compound & system & theory & remark & shift of the vacuum level by the adsorbate (relative to the adsorbate-free surface) [eV] \\
\hline
α-cristobalite SiO2(101) with 4.9 single silanols per nm² & adsorbed product of the step O-Sn(NMe2)3* + O3 → O-Sn(NMe2)2(NMeCH2-OOOH)* (earlier: Sn(NMe2)4 binds at O-H and loses NMe2 as HNMe2), coverage 0.61 per nm² & r2SCAN on r2SCAN+rVV10 geometries & the product may have lower forms & -1.02 \\